Simulation summary

Crystal	Space group	Case	Theory	Remark	Result
CaMg3Se4	Cm	uniaxial strain ∥ [010]: -3.6%, transverse dimensions constant	GGA-PBEsol	-	energy relative to the unstrained cell 7.009 meV/atom; uniaxial stress, positive in tension -2.270 GPa
ZrPdSn	F-43m	+2% equibiaxial strain in (111), other strain components zero	PET-MAD-S 1.6 (machine-learned potential)	-	energy relative to the unstrained cell 14.55 meV/atom; mean in-plane stress, positive in tension 5.178 GPa
15R-zinc sulfide	R3m	+4.5% equibiaxial strain in (0001), other strain components zero	r²SCAN	-	energy relative to the unstrained cell 41.83 meV/atom; mean in-plane stress, positive in tension 6.878 GPa
SrHOI	P6_3mc	-2% (0001) biaxial strain	GGA-PBEsol	-	energy relative to the unstrained cell 4.550 meV/atom; mean in-plane stress, positive in tension -1.719 GPa
InGaAlAs3	P3m1	uniaxial strain ε = +3% along [0001]	GGA-PBEsol	-	energy relative to the unstrained cell 7.629 meV/atom; uniaxial stress, positive in tension 3.266 GPa
Lu2AsBi	R-3m	+2.4% equibiaxial strain in (0001), other strain components zero	CHGNet 0.3.0 (machine-learned potential)	-	energy relative to the unstrained cell 9.815 meV/atom; mean in-plane stress, positive in tension 2.344 GPa
cubic cadmium telluride	-	sheared by +1.5% between the [001] and [110] axes	MS-B86bl	-	energy relative to the unstrained cell 0.487 meV/atom; shear stress 0.302 GPa
Ac2YTl3Te6	C2/m	-1% biaxial strain in the (010) plane	GGA-PBEsol	-	energy relative to the unstrained cell 1.413 meV/atom; mean in-plane stress, positive in tension -0.629 GPa
SiGe	P2_1	uniaxial strain ε = -2% along [100]	Tersoff (force field)	-	energy relative to the unstrained cell 2.098 meV/atom; uniaxial stress, positive in tension -1.663 GPa
Ag2InGaSe2Te2	C2	+3% (001) biaxial strain	r²SCAN	-	energy relative to the unstrained cell 12.03 meV/atom; mean in-plane stress, positive in tension 2.162 GPa
Cu2HgSiSe4	I-42m	-4.5% biaxial strain in the (001) plane	r²SCAN	-	energy relative to the unstrained cell 22.60 meV/atom; mean in-plane stress, positive in tension -3.719 GPa
IrIn6	P4/mmm	+1.5% (110) biaxial strain	HSE	-	energy relative to the unstrained cell 2.625 meV/atom; mean in-plane stress, positive in tension 0.942 GPa
Cs2NaRhF6	Fm-3m	+3% (001) biaxial strain	r²SCAN	-	energy relative to the unstrained cell 5.879 meV/atom; mean in-plane stress, positive in tension 1.765 GPa
Mg2Zn3S3Te2	R3m	-1% uniaxial strain along [1-100]	PET-OMat-S (machine-learned potential)	-	energy relative to the unstrained cell 0.446 meV/atom; uniaxial stress, positive in tension -0.574 GPa
L1₂-ordered Pt3Ag	-	uniaxial strain ∥ [110]: +2%, transverse dimensions constant	EAM (force field)	-	energy relative to the unstrained cell 6.078 meV/atom; uniaxial stress, positive in tension 6.099 GPa
TiNH	F-43m	+3% shear strain between [001] and [110]	PET-OMat-S (machine-learned potential)	-	energy relative to the unstrained cell 2.389 meV/atom; shear stress 3.018 GPa
K2YBiS4	P2/m	uniaxial strain ε = +0.75% along [100]	r2SCAN+D3(BJ)	-	energy relative to the unstrained cell 0.353 meV/atom; uniaxial stress, positive in tension 0.579 GPa
CdZn2In2O6	R3m	-3% (11-20) biaxial strain	r²SCAN	doubtful: two programs disagree under PBEsol	energy relative to the unstrained cell 12.63 meV/atom
Na2AgCl3	Immm	+2% (001) biaxial strain	r²SCAN	-	energy relative to the unstrained cell 2.763 meV/atom; mean in-plane stress, positive in tension 1.004 GPa
Ba2CuO3	Immm	uniaxial strain ∥ [001]: +1%, transverse dimensions constant	PET-MAD-S 1.6 (machine-learned potential)	-	energy relative to the unstrained cell 0.803 meV/atom; uniaxial stress, positive in tension 1.470 GPa
rhombohedral LaAlO3	R-3c	+2.4% uniaxial strain along [1-100], other dimensions held	r²SCAN	-	energy relative to the unstrained cell 7.123 meV/atom; uniaxial stress, positive in tension 8.569 GPa
Pb2SnS2Te	P-3m1	+2.4% uniaxial strain along [0001]	GGA-PBEsol	-	energy relative to the unstrained cell 2.253 meV/atom; uniaxial stress, positive in tension 1.164 GPa
Sn3SeS5	P3m1	+1.5% equibiaxial strain in (0001), other strain components zero	r2SCAN+D3(BJ)	-	energy relative to the unstrained cell 5.272 meV/atom; mean in-plane stress, positive in tension 2.312 GPa
α-ZnP2	P43212	-0.75% uniaxial strain along [001]	PET-OMat-S (machine-learned potential)	-	energy relative to the unstrained cell 0.323 meV/atom; uniaxial stress, positive in tension -0.701 GPa